Computed values

| compound | theory | theoretical VBM–CBM gap [eV] |
|---|---|---|
| wurtzite-derived ZnTiN2 | DFT-HSE06 | 3.6 |